Computed values

formula	symmetry	theory	result	measured
K<sub>4</sub>Mo<sub>2</sub>O<sub>7</sub>(O<sub>2</sub>)	P1, #1	hybrid DFT (HSE06)	calculated min. direct gap 4.90 eV; calculated E<sub>gap</sub> with SO coupling 4.89 eV; mass per unit volume 3.04 g/cm3; ΔE vs. competing phases 66 meV atom⁻¹	-
MgBeAlF<sub>7</sub>	P2<sub>1</sub>3, #198	hybrid DFT (HSE06)	calculated min. direct gap 9.52 eV; mass per unit volume 2.34 g/cm3; ΔE vs. competing phases 31 meV atom⁻¹	-
Bi(TeO<sub>3</sub>)Cl	Pnma, #62	hybrid DFT (HSE06)	calculated min. direct gap 4.84 eV	-
K<sub>3</sub>YSc<sub>2</sub>Se<sub>2</sub>S<sub>4</sub>	C2/m, #12	hybrid DFT (HSE06)	calculated min. direct gap 3.29 eV; mass per unit volume 3.21 g/cm3; ΔE vs. competing phases 18 meV atom⁻¹	-
tetragonal Ru<sub>2</sub>Si<sub>3</sub>	-	hybrid DFT (HSE06)	calculated min. direct gap 0.87 eV; calculated E<sub>gap</sub> with SO coupling 0.86 eV	band gap 0.44 eV (tetragonal (high-temperature), high-temperature phase, from resistivity, resistivity vs temperature), band gap 0.44 eV (high-temperature, thermal gap)
Bi<sub>2</sub>(CO<sub>3</sub>)<sub>3</sub>	R-3c, #167	hybrid DFT (HSE06)	calculated min. direct gap 5.26 eV; calculated E<sub>gap</sub> with SO coupling 3.97 eV; mass per unit volume 5.11 g/cm3; ΔE vs. competing phases 80 meV atom⁻¹	-
LiAlTe<sub>2</sub>	P-4m2, #115	hybrid DFT (HSE06)	calculated min. direct gap 2.40 eV	-
SrTaSbO<sub>6</sub>	P312, #149	hybrid DFT (HSE06)	calculated min. direct gap 4.90 eV; calculated E<sub>gap</sub> with SO coupling 4.78 eV; mass per unit volume 6.17 g/cm3; ΔE vs. competing phases 45 meV atom⁻¹	-